Simulation summary

Within PET-OMAD-S (machine-learned potential), ordered Mg0.5Zn0.5WO4 (space group P2) (-1% uniaxial strain along [001]) is found to have an energy relative to the unstrained cell of 0.674 meV/atom and a uniaxial stress, positive in tension of -1.994 GPa.

zinc telluride (ZnTe) (+2% biaxial strain in the (111) plane) was studied in PET-OMat-S+D3(BJ) (machine-learned potential), where its energy relative to the unstrained cell equals 6.291 meV/atom and its mean in-plane stress, positive in tension equals 1.815 GPa.

Sn2ZrTiO6 (space group Pmm2) (+1% uniaxial strain along [001]) was studied in MACE-MPA-0 (machine-learned potential), where its energy relative to the unstrained cell equals 0.122 meV/atom and its uniaxial stress, positive in tension equals 0.272 GPa.

Within MACE-MPA-0 (machine-learned potential), the Ir-Co compound IrCo (space group R-3m) (+0.5% biaxial strain in the (0001) plane) is found to have an energy relative to the unstrained cell of 1.405 meV/atom and a mean in-plane stress, positive in tension of 3.406 GPa.

GaAlSb2 (space group P3m1) (-1.5% uniaxial strain along [11-20]) was studied in PET-MAD-S 1.6 (machine-learned potential), where its energy relative to the unstrained cell equals 1.600 meV/atom and its uniaxial stress, positive in tension equals -1.183 GPa.

Within r²SCAN, ruthenium cobalt nickel silicide (RuCo3NiSi10) (space group Imm2) (+3% biaxial strain in the (001) plane) (remark: doubtful) is found to have an energy relative to the unstrained cell of 17.44 meV/atom.

ordered LiTa0.5Nb0.5O3 (space group C2) (-0.75% biaxial strain in the (001) plane) was studied in LDA, where its energy relative to the unstrained cell equals 1.164 meV/atom and its mean in-plane stress, positive in tension equals -2.256 GPa.

Co2NiSi6 (space group P-3m1) (-1.2% biaxial strain in the (11-20) plane) was studied in GFN1-xTB (tight binding), where its energy relative to the unstrained cell equals 2.512 meV/atom and its mean in-plane stress, positive in tension equals -2.485 GPa.

Within PET-OMat-S (machine-learned potential), chromium gallium oxide (CrGaO3) (space group R32) (+0.75% biaxial strain in the (0001) plane) is found to have an energy relative to the unstrained cell of 1.301 meV/atom and a mean in-plane stress, positive in tension of 2.741 GPa.

Within CHGNet 0.3.0 (machine-learned potential), Sc2GaAlN4 (space group P3m1) (+0.8% biaxial strain in the (0001) plane) is found to have an energy relative to the unstrained cell of 1.057 meV/atom and a mean in-plane stress, positive in tension of 1.606 GPa.

Within PET-OMAD-S (machine-learned potential), a sheet of titanium tin selenide (TiSnSe4) (+1.5% biaxial strain in its plane) is found to have an energy relative to the unstrained cell of 3.698 meV/atom and a mean in-plane stress, positive in tension of 0.979 N/m.

Within PET-OMAD-S (machine-learned potential), ordered Ge0.4Si0.6 (space group C2/m) (-2.4% biaxial strain in the (001) plane) is found to have an energy relative to the unstrained cell of 10.65 meV/atom and a mean in-plane stress, positive in tension of -3.494 GPa.

Within PBE, orthorhombic tridymite (SiO2) (space group C2221) (-2% biaxial strain in the (001) plane) is found to have an energy relative to the unstrained cell of 2.610 meV/atom and a mean in-plane stress, positive in tension of -1.367 GPa.

Na6S5O (space group P3) (+2% uniaxial strain along [1-100]) was studied in MACE-MPA-0 (machine-learned potential), where its energy relative to the unstrained cell equals 0.989 meV/atom and its uniaxial stress, positive in tension equals 0.704 GPa.

Within PET-OMAD-S (machine-learned potential), Y3Sc2In3N8 (space group Cm) (+2% biaxial strain in the (010) plane) is found to have an energy relative to the unstrained cell of 10.76 meV/atom and a mean in-plane stress, positive in tension of 6.657 GPa.

Hf2ZrSe4Te2 (space group C2/m) (+1.5% biaxial strain in the (100) plane) was studied in PBE+D3(BJ), where its energy relative to the unstrained cell equals 2.482 meV/atom and its mean in-plane stress, positive in tension equals 1.083 GPa.

Cs2LiSbI6 (space group Fm-3m) (+1.5% biaxial strain in the (001) plane, other dimensions held) was studied in r²SCAN, where its energy relative to the unstrained cell equals 1.952 meV/atom and its mean in-plane stress, positive in tension equals 0.459 GPa.

Within PBEsol, MgZnO2 (space group Cm) (+0.75% biaxial strain in the (001) plane) is found to have an energy relative to the unstrained cell of 0.664 meV/atom and a mean in-plane stress, positive in tension of 1.314 GPa.

Within r²SCAN+D3(BJ), KF (space group Fm-3m) (+2.4% biaxial strain in the (001) plane) is found to have an energy relative to the unstrained cell of 4.802 meV/atom and a mean in-plane stress, positive in tension of 1.917 GPa.

Within PET-MAD-S 1.6 (machine-learned potential), Be2Zn3S4Se (space group R3m) (+2.4% uniaxial strain along [11-20], other dimensions held) is found to have an energy relative to the unstrained cell of 4.168 meV/atom and a uniaxial stress, positive in tension of 3.022 GPa.

Within PBE+D3(BJ), MgAlSe2I (space group P2/m) (+3.6% shear strain between [001] and [010]) is found to have an energy relative to the unstrained cell of 1.272 meV/atom and a shear stress of 0.428 GPa.

InGa2PBi2 (space group I-4m2) (+1% uniaxial strain along [100]) was studied in SevenNet-0 (machine-learned potential), where its energy relative to the unstrained cell equals 0.123 meV/atom and its uniaxial stress, positive in tension equals 0.132 GPa.

Within PBEsol, a sheet of aluminum nitride (AlN) (+0.8% uniaxial strain along a shortest lattice vector) is found to have an energy relative to the unstrained cell of 0.920 meV/atom and a uniaxial stress, positive in tension of 0.889 N/m.

Ta2NbGe3Si3 (space group C2) (+1.5% uniaxial strain along [100], other dimensions held) was studied in PET-OMat-S (machine-learned potential), where its energy relative to the unstrained cell equals 3.074 meV/atom and its uniaxial stress, positive in tension equals 4.120 GPa.